r²SCAN+rVV10 predicts that ZrO2:Sn (Pca2₁, Sn on 6.25% of cation sites) (ε_biax = 0%, (001) film, one Zr30Sn2O64 SQS, monodomain, axes: 1 long, 3 along P (P = 0 in fluorite)) (remark: not checked against measurements) has an e33 of -2.06 C/m², an e31 of -2.45 C/m², an e32 of -2.18 C/m², an e15 of -0.36 C/m² and an e24 of 0.61 C/m². r²SCAN+rVV10 predicts that P-doped wurtzite GaN (2.08% anion substitution) (single-domain configuration, supercell of Ga48PN47, σ_ij = 0 for all components) (remark: not checked against measurements) has an e33 of 0.75 C/m², an e31 of -0.42 C/m², an e15 of -0.30 C/m² and an effective piezoelectric stress coefficient e31,f of a clamped film of -0.60 C/m². DFT-LDA gives the polar Pca2₁ phase of HfO2 with 6.25 cat.% Sc and 6.25 cat.% P (zero stress, single Hf28Sc2P2O64 SQS, single domain, axis 1 ∥ long axis, axis 3 ∥ P (fluorite reference)) (remark: not checked against measurements) an e33 of -1.43 C/m², an e31 of -1.05 C/m², an e32 of -1.62 C/m², an e15 of -0.18 C/m² and an e24 of 1.21 C/m². DFT (r2SCAN) gives polar Pca2₁ Hf0.5Zr0.5O2 containing Tb on 18.8% of cation sites together with compensating O-site vacancies on 4.69% of O sites (zero stress, single Hf13Zr13Tb6O61 SQS, single domain, axis 1 ∥ long axis, axis 3 ∥ P (fluorite reference)) (remark: not checked against measurements; the polar phase is strongly distorted; a more distorted form of the stress-free polar phase is lower) an e33 of -0.37 C/m², an e31 of 0.06 C/m², an e32 of -0.46 C/m², an e15 of 0.06 C/m² and an e24 of 0.55 C/m². hybrid DFT (HSE06) predicts that the polar Pca2₁ phase of ZrO2 with 6.25 cat.% Mg and 6.25 cat.% Mo (zero stress, single Zr28Mg2Mo2O64 SQS, single domain, axis 1 ∥ long axis, axis 3 ∥ P (fluorite reference)) (remark: not checked against measurements) has an e33 of -1.99 C/m², an e31 of -3.15 C/m², an e32 of -2.32 C/m², an e15 of -0.46 C/m² and an e24 of 0.54 C/m². DFT (PBEsol) predicts that the polar Pca2₁ phase of HfO2 with 6.25 cat.% Y and 6.25 cat.% P (zero stress, single Hf28Y2P2O64 SQS, single domain, axis 1 ∥ long axis, axis 3 ∥ P (fluorite reference)) (remark: not checked against measurements) has an e33 of -1.79 C/m², an e31 of -0.98 C/m², an e32 of -1.84 C/m², an e15 of 0.06 C/m² and an e24 of 0.32 C/m². DFT-LDA predicts that the polar Pca2₁ phase of Hf0.5Zr0.5O2 with 12.5 cat.% Sc and 6.25 cat.% W (zero stress, single Hf13Zr13Sc4W2O64 SQS, single domain, axis 1 ∥ long axis, axis 3 ∥ P (fluorite reference)) (remark: not checked against measurements) has an e33 of -1.77 C/m², an e31 of -1.74 C/m², an e32 of -1.70 C/m², an e15 of -0.29 C/m² and an e24 of 0.71 C/m². DFT (r2SCAN) predicts that polar Pca2₁ ZrO2 containing Eu on 12.5% of cation sites together with compensating O-site vacancies on 3.12% of O sites (zero stress, single Zr28Eu4O62 SQS, single domain, axis 1 ∥ long axis, axis 3 ∥ P (fluorite reference)) (remark: not checked against measurements; a more distorted form of the stress-free polar phase is lower; functionals disagree widely) has an e33 of -0.90 C/m². hybrid DFT (HSE06) predicts that wurtzite GaN with Be on 12.5% of the cation sites and Ge on 12.5% of the cation sites (stress-free, one quasi-random Ga36Be6Ge6N48 cell, single domain) (remark: not checked against measurements) has an e33 of 0.59 C/m², an e31 of -0.35 C/m², an e15 of -0.24 C/m² and an effective piezoelectric stress coefficient e31,f of a clamped film of -0.49 C/m². DFT (PBEsol) predicts that polar orthorhombic (Pca21) Hf0.5Zr0.5O2 with Y on 6.25% of the cation sites and H on 3.12% of the anion sites (stress-free, one quasi-random Hf15Zr15Y2O62H2 cell, single domain, axis 1 the long one and 3 along the polarization as counted from fluorite) (remark: not checked against measurements) has an e33 of -1.36 C/m², an e31 of -1.33 C/m², an e32 of -1.50 C/m², an e15 of -0.18 C/m² and an e24 of 0.68 C/m². r²SCAN+rVV10 predicts that polar Pca2₁ HfO2 containing Tb on 18.8% of cation sites together with compensating O-site vacancies on 4.69% of O sites (zero stress, single Hf26Tb6O61 SQS, single domain, axis 1 ∥ long axis, axis 3 ∥ P (fluorite reference)) (remark: not checked against measurements; the polar phase is strongly distorted) has an e33 of -0.84 C/m², an e31 of -0.03 C/m², an e32 of -0.77 C/m², an e15 of 0.26 C/m² and an e24 of 0.44 C/m². DFT (r2SCAN) predicts that polar Pca2₁ Hf0.75Zr0.25O2 containing Ca on 3.12% of cation sites together with compensating O-site vacancies on 1.56% of O sites (zero stress, single Hf23Zr8CaO63 SQS, single domain, axis 1 ∥ long axis, axis 3 ∥ P (fluorite reference)) (remark: not checked against measurements) has an e33 of -1.20 C/m², an e31 of -1.57 C/m², an e32 of -1.52 C/m², an e15 of -0.25 C/m² and an e24 of 0.60 C/m². hybrid DFT (HSE06) predicts that S-doped wurtzite Zn0.67Mg0.33O (8.33% anion substitution) (no applied stress, one SQS realization with cell contents Zn32Mg16O44S4, uniformly poled (one domain)) (remark: not checked against measurements) has an e33 of 1.25 C/m², an e31 of -0.54 C/m², an e15 of -0.41 C/m² and an effective piezoelectric stress coefficient e31,f of a clamped film of -1.13 C/m². DFT-LDA gives Gd–Ti co-doped polar o-phase Hf0.5Zr0.5O2 (Pca2_1) with Gd on 6.25% and Ti on 3.12% of cation sites, compensated by vacancies on 1.56% of O sites (zero stress, single Zr15Hf14Gd2TiO63 SQS, single domain, axis 1 ∥ long axis, axis 3 ∥ P (fluorite reference)) (remark: not checked against measurements; functionals disagree widely) an e33 of -1.25 C/m². DFT-LDA predicts that wurtzite-structure ZnO with 2.08% cation-site occupancy by cerium and 2.08% charge-compensating metal-site vacancies (no applied stress, one SQS realization with cell contents Zn46CeO48, uniformly poled (one domain)) (remark: not checked against measurements) has an e33 of 1.39 C/m², an e31 of -0.51 C/m², an e15 of -0.37 C/m² and an effective piezoelectric stress coefficient e31,f of a clamped film of -1.18 C/m². DFT (r2SCAN) predicts that wurtzite GaN with Li on 16.7% of the cation sites and Ta on 16.7% of the cation sites (stress-free, one quasi-random Ga32Li8Ta8N48 cell, single domain) (remark: not checked against measurements; functionals disagree widely) has an e33 of 0.84 C/m².